First-principles data

compound  system  theory  remark  log10 of the reaction rate per free site in s⁻¹ from the gas phase at 1 Torr and 25 °C  log10 of the reaction rate per free site in s⁻¹ from the gas phase at 1 Torr and 250 °C  log10 of the reaction rate per free site in s⁻¹ from the gas phase at 1 Torr and 600 °C  log₁₀ of the surface reaction rate constant k (s⁻¹) from the adsorbed state at 25 °C  log₁₀ of the surface reaction rate constant k (s⁻¹) from the adsorbed state at 250 °C  log₁₀ of the surface reaction rate constant k (s⁻¹) from the adsorbed state at 600 °C
Si(100)-(2×1), with one F on each dimer atom  etch step (*Ge)2(*GeF)SiF + HF(g) → (*Ge)(*GeF)SiF2 + *GeH (HF breaking the Si-Ge back bond; Ge in place of three of the site's Si neighbours), 1.18 nm² cell  transition-state theory on HSE06-D3(BJ)//r²SCAN+rVV10 with a ωB97M-V cluster correction  r2SCAN+rVV10 missed its lab check on barriers  -18.0  -9.1  -4.2  -14.0  -2.9  2.9